Calculated properties

| compound | case | theory | remark | result |
|---|---|---|---|---|
| the first transition state in the aqueous cleavage of the P-O bond of PH(O)(OCH2CH3)-OCH2CH3 by OH⁻ | 3 further explicit waters, etchant at 1 mol/L, associative path; at this point: P-O forms | ωB97M-V/SMD//B3LYP-D4 | - | WBI(P–O_leaving) 0.76; IAO partial charge of the central P 1.92 e; IAO partial charge of the leaving oxygen atom -0.71 e; P-O Wiberg bond order (forming bond) 0.25 |
| bare monoclinic HfO2(-111) | ordered monolayer of the thiol C2H6S (R-SH → RS* + H*, R = ethyl, H* on a surface anion), 2.29 molecules per nm², 1 per cell | r2SCAN+rVV10 on rev-vdW-DF2 geometries | this kind of calculation missed its lab check; such changes were mostly too negative | ΔWF upon coating (vacuum-level offset, band bending not included) -0.76 eV |